Simulation summary

Compound; Space group; Case; Method; Remark; Result
amorphous gallium-zinc oxide (5:1 Ga:Zn); -; O atom (neighbours Ga at 1.88 Å (which has 4 O), Ga at 1.89 Å (4 O), Ga at 1.91 Å (4 O)), defect-free, melt-quenched sample 5, broadened by 1 eV, energy scale aligned to the experimental peak of ZnO; r2SCAN with half a core hole; "such values missed their lab check; a learned potential made the glass"; "oxygen K-edge XAS onset (0.25 Mb cross-section threshold) 533.37 eV; E_centroid (O K-edge XAS, 528–548 eV) 539.08 eV; energy position of peak 1 of 3 in the O K-edge X-ray absorption near-edge structure 535.5 eV; photon energy of O K-edge absorption peak 2 of 3 538.2 eV; O K-edge XAS peak energy E_peak (3rd of 3) 545.1 eV"
reaction Al(CH3CH(CH2)CH3)Cl* → Al(CH3CH(CH2)CH3)* + Cl* on Al/Cu-terminated θ-CuAl2(101); -; -; rev-vdW-DF2; this method missed its lab check; activation energy (Ea) relative to the adsorbed reactant state 0.36 eV
SiH3-SiH3 + F⁻ in water, Si-Si bond cleavage (cluster model of silicon); -; 2 additional explicit H₂O, etchant at 1 mol L⁻¹, associative reaction path; ωB97M-V/C-PCM//B3LYP-D4; "this method missed its lab check; rough, as its top isn't a saddle"; "Gibbs energy of activation at 25 °C taken as the largest increase from the reactants or any preceding minimum 68.0 kJ mol⁻¹; log10 of the pseudo-first-order Eyring rate constant per bond in s⁻¹ at 25 °C and 1 mol/L etchant 0.9"
wurtzite AlN; P63mc; Ti_Al-O_N pair, charge 0, spin 1, about Cs symmetry, nucleus: Al with 4 N at 1.84 to 1.91 Å, 3.15 Å from the atom with the most spin, mean of 2 alike; PBEsol on HSE06 geometries; the sign means little, as η is near 1; quadrupole coupling constant CQ(²⁷Al) -3.00 MHz